Computed values

When a Zn atom occupying a Si lattice site in zinc-blende SiGe (alloy with ordered site occupancies, energetically preferred defect structure taken separately for each charge) is calculated with r²SCAN (remark: not checked against measurements), the lowest principal value of the elastic dipole (positive if it expands the crystal) (charge -1, Fermi level at the valence band top) is -3.7 eV, the middle principal value of the elastic dipole (positive if it expands the crystal) (charge -1, Fermi level at the valence band top) is 3.8 eV and the highest principal value of the elastic dipole (positive if it expands the crystal) (charge -1, Fermi level at the valence band top) is 3.8 eV. We ran scalar-relativistic r2SCAN on an isolated pair of neutral V and Br atoms (lowest electronic state found, spin-unrestricted) and found that its expectation value of S² (0.6 Å apart) is 0.00, its expectation value of S² (0.7 Å apart) is 2.00, its expectation value of S² (0.8 Å apart) is 2.01, its expectation value of S² (0.9 Å apart) is 2.01, its expectation value of S² (1 Å apart) is 6.01 and its expectation value of S² (1.1 Å apart) is 12.01.